Within r2SCAN+SOC, CuTiSc (P4/nmm) is found to have a formation enthalpy of -0.11 eV atom⁻¹.
Within r²SCAN, SrGe2S3 (P-3m1) is found to have a formation enthalpy of -0.85 eV atom⁻¹.